With r²SCAN+D3(BJ), we obtain for LiAlSe2 in P-3m1 an E_f of -1.20 eV atom⁻¹.